At the MS-PBEl level, Hf3VC4 [Pm-3m, no. 221] shows a volume of 11.6 Å³/atom.
At the HSE06 level, TaO (tantalum(II) oxide) [R-3m, no. 166] shows a calculated band gap of 0.00 eV.
According to PET-MAD-S 1.6 (machine-learned potential), Nb3Mo2Pd [P4/mmm, no. 123] has a shear modulus (Hill average) of 71.29 GPa, a Young's modulus (Hill average) of 188.3 GPa, an elastic constant C11 of 307.1 GPa, an elastic constant C12 of 121.2 GPa, an elastic constant C13 of 109.8 GPa and an elastic constant C33 of 284.9 GPa.
According to vdW-DF3-opt1, RhPt2Sn2 [P-3m1] (on the lattice of RhPt2Ga2) has a calculated band gap of 0.00 eV.
At the WC level, NbRuPdCu [Pmmm, no. 47] shows a density of states within about 0.2 eV of the Fermi level of 0.270 states/eV per atom and a mean Fermi velocity of 4.465 10⁵ m/s.
At the optB86b-vdW level, ZrTaN [P4/nmm, no. 129] shows a calculated band gap of 0.00 eV.
Measurements on unstrained AgAlSe2 (chalcopyrite, I-42d) find a refractive index of 2.47. According to r2SCAN, chalcopyrite silver aluminium diselenide [I-42d, no. 122] (+1% uniaxial strain along [001]) has a lowest optical phonon at the zone centre (negative if imaginary) of 28.37 cm⁻¹, a mean electronic relative permittivity of 6.101 and a long-wavelength refractive index (mean over directions) of 2.470.
According to BEEF-vdW, B2AsSb [R3m] has a calculated smallest direct gap of 1.020 eV.